First-principles data

LiBeAs (space group P4/nmm), +2% uniaxial strain along [100] / DFT-LDA / directional harmonic mean hole mass ⟨1/mh*⟩⁻¹: 0.288 m₀ / strain energy: 2.571 meV/atom / longitudinal stress in uniaxial tension (+) or compression (−): 3.029 GPa
monoclinic TiPdNi2Ge4 (titanium palladium nickel germanide) (space group Pm) / DFT (PBEsol) / average of the 6 shortest interatomic distances from the Ti site: 2.557 Å
SnNiBr4 (tin nickel bromide), two-dimensional structure / vdW-DF-cx / net magnetic moment μ: 0.3 μB/atom
tetragonal HfTa2NbC4 (hafnium tantalum niobium carbide) (space group I4/mmm), (110)-plane biaxial strain: +2.25% / DFT (PBE) / computed band gap: 0.0 eV
W2N (space group I41/amd) / DFT-LDA / E_f: -0.4 eV atom⁻¹; vs expt.: W2N (face-centred cubic, Fm-3m): formation enthalpy -17.2 kcal/mol
tetragonal C2 La6 Si1 Zn1 (space group P4/mmm) / PBE+D3 / cell volume per atom: 27 Å^3/atom
rhombohedral Bi2Se3 (space group R-3m) / PBE+D3(BJ) / shear modulus (VRH average): 24.18 GPa / polycrystalline Young's modulus (Hill): 60.11 GPa / elastic stiffness c11: 86.91 GPa / elastic stiffness c12: 23.50 GPa / elastic stiffness c13: 25.02 GPa; vs expt.: Bi2Se3 (R-3m): Young's modulus 58.6 GPa (thin film on sapphire, approximate value)
α-GeTe / DFT (PBE) / wavenumber of the lowest-lying optical phonon at the Brillouin zone centre (negative if imaginary): 91.45 1/cm
ZrTaAlC (space group P-3m1) / DFT (PBEsol) / N(E) within ~0.2 eV of EF: 0.335 states/eV per atom
Cs2HgGeCl6 (space group Amm2) / PET-OMAD-S (machine-learned potential) / cell volume per atom: 29 Å^3/atom
trigonal Nb-Ru-Mo compound NbRuMo (space group P3m1) / DFT (PBE) / N(E) within ~0.2 eV of EF: 1.197 states/eV per atom / mean Fermi velocity ⟨vF⟩: 3.917 10⁵ m/s
monoclinic Sb6 Se1 Te8 (space group Cm), [010]–[001] shear strain: +2.4% / PBE+D3(BJ) / average nearest-neighbor distance ⟨dNN⟩: 2.978 Å / shortest Se nearest-neighbour distance: 2.798 Å / longest Se–X distance (X = first-shell neighbor): 2.856 Å